B2GP-PLYP-D3(BJ)//ωB97X-D3(BJ) predicts that gaseous SF5Br (name: bromopentafluorosulfur) has an adiabatic ionization energy (AIE) of 11.01 eV.
ωB97M-V/SMD//B3LYP-D4 gives the intermediate in the aqueous cleavage of the B-F bond of [B(OH)3-F]⁻ by acid hydrolysis with H3O⁺ (3 further explicit waters, etchant at 1 mol/L, dissociative path; at this point: with the bond broken and nothing in its place) an IAO-derived charge of the boron center of 0.97 e and a q_IAO(leaving F) of -0.59 e.
PBEsol ΔSCF on r²SCAN geometries gives a Ti atom (bonded to 5 N at 1.93 to 2.15 Å; 2.2 Å from the defect's centre; 0.3 Å into the electrode from the electrode's outer plane) at an O vacancy (1.9 Å into the amorphous Al2O3 from the electrode's outer plane) in a stack of metal-insulator-metal stack (amorphous Al2O3, TiN(001) electrodes, O excess of 5.2 atoms/nm²) (remark: atoms' shifts narrowly missed their lab check; one small model of the interface; the stack has a lower, rebuilt form) a Ti 2p3/2 XPS peak position in binding energy (E_F = 0, calibrated to one measured peak) of 455.70 eV, a ΔE_B(Ti 2p) relative to the electrode-interior average without the defect of 0.22 eV, an initial-state component of the Ti 2p binding-energy shift, referenced to the average peak position inside the electrode in the defect-free structure of 0.19 eV and a final-state (FS) part of the titanium 2p photoemission shift from the average line inside the electrode before the defect is introduced of 0.03 eV.
LAK on r²SCAN geometries gives an In atom (bonded to 5 O; 2.90 Å from the defect) at interstitial H (charge +1; as a hydroxyl; nearest metals In at 2.5 Å, In at 2.7 Å, In at 2.7 Å, In at 2.9 Å and In at 3.0 Å) in amorphous indium-gallium oxide (3:1 In:Ga) (remark: such values missed their lab check, which had only other elements; a learned potential made the glass; includes a lasting rearrangement of the glass) a ¹¹⁵In nuclear quadrupole coupling constant (C_Q) of 243 MHz.
PBEsol on r²SCAN geometries gives La migration by the vacancy mechanism in Al3Sc (Pm-3m) (on Al's site, paired with a vacancy of Al, rich limits set by the pure elements or spontaneous vacancies, ignoring other compounds) (remark: the same calculation in r2SCAN missed its lab check; diffusion in real samples may be far faster) an E_a for diffusion, equilibrium c_v, Al-rich of 2.37 eV and an E_a for diffusion, equilibrium c_v, Sc-rich of 1.74 eV.
r²SCAN+rVV10 gives the reaction O-H* + HfCl4 → O-HfCl3* + HCl (first ligand exchange) on Si(100)-(2×1), with one OH and one H on each dimer, and every OH on the same side of the row (1.18 nm² cell) a R(H-Cl) in the transition-state geometry, new bond of 1.39 Å, a R(Hf-O) in the transition-state geometry, new bond of 2.05 Å, a TS bond length of the O–H bond that is cleaved of 1.50 Å, a TS bond length of the Hf–Cl bond that is cleaved of 2.74 Å and a minimum possible magnitude of the imaginary frequency at the saddle point of 274 cm^-1.
r²SCAN + harmonic transition-state theory gives regular Ga-O bond near the a-HfO2/a-InGaZnO4 interface (1.4 Å into the amorphous InGaZnO4 from interface 2, total charge 0, reaction: among the atoms of Ga-O + H2, a step that breaks Ga-O and H-H and forms Ga-O, In-H, Zn-O and O-H) (remark: one path at one site in one model; a more direct path may be much lower; only H's modes are counted; no tunnelling; not checked against measurements) a deuterium kinetic isotope effect (k_H/k_D) on the forward rate constant at 125 °C of 1.9, a deuterium kinetic isotope effect (k_H/k_D) on the forward rate constant at 400 °C of 1.8, a k_r,H/k_r,D at 125 °C of 2.6 and a k_r,H/k_r,D at 400 °C of 2.0.
HSE06-D3(BJ)//r²SCAN+rVV10 gives the reaction GaCl3* → Ga vacancy + GaCl3(g) at a top Ga atom (originally bonded to 6 F) on GaF3(01-12) at its sixfold site (2.01 nm² cell) (remark: not checked against measurements; a state may be metastable) a ΔE_des of the etch product of 2.50 eV.
vdW-DF2 gives CF on unpassivated, bare Ru(0001) (coverage 0.99 × 10¹⁴ cm⁻², molecular state) a shortest C-Ru bond length between adsorbate and surface of 2.05 Å.
LDA predicts that wurtzite AlN with Mg on 16.7% of the cation sites and Ta on 8.33% of the cation sites ((0001) film at +1% biaxial strain, one quasi-random Al36Mg8Ta4N48 cell) (remark: not checked against measurements) has a static k value perpendicular to the c-axis at fixed strain of 9.01 and a c-axis static dielectric constant, strain-clamped of 11.32.
ωB97M-V//ωB97X-D3(BJ) predicts that the gas-phase dissociation Zn(dmae)2⁻ → Zn(dmae) + dmae⁻ (dmae: 2-dimethylaminoethoxo) (remark: not checked against measurements; the ion is at best metastable; a dipole-bound anion wouldn't show in this basis) has a D(0 K) of 2.02 eV.
r²SCAN+rVV10 predicts that Sc:Hf0.5Zr0.5O2 in the antipolar Pbca phase, 6.25 cation% Sc, with compensating V_O on 1.56% of O sites (film constrained in plane to the (111) net of the polar phase, biaxially strained by +2%, own lowest-energy orientation, alloy modeled by one Hf15Zr15Sc2O63 SQS) has a crystal volume per cation-sublattice site of 34.12 Å³ and a (σ_xx + σ_yy)/2 with z along the plane normal, tensile positive of 7.6 GPa.